First-principles data

With r2SCAN, we obtain for HfPd7Ga2 (I4/mmm) a Ga quadrupolar coupling constant C_Q (absolute value) of 4.02 MHz and a highest pure quadrupole resonance frequency of gallium of 2.01 MHz.

With r2SCAN+U, we obtain for Sr3Co2NbO9 (C2) a Nb quadrupolar coupling constant C_Q (absolute value) of 12.1 MHz and a highest pure quadrupole resonance frequency of niobium of 1.94 MHz.

With r2SCAN+rVV10, we obtain for Tl2BiSbS4 (Imma) a Sb quadrupolar coupling constant C_Q (absolute value) of 20.3 MHz and a highest pure quadrupole resonance frequency of antimony of 6.10 MHz.

With r2SCAN, we obtain for Zr5TiAl3 (P63/mcm) an Al quadrupolar coupling constant C_Q (absolute value) of 3.83 MHz and a highest pure quadrupole resonance frequency of aluminum of 1.15 MHz.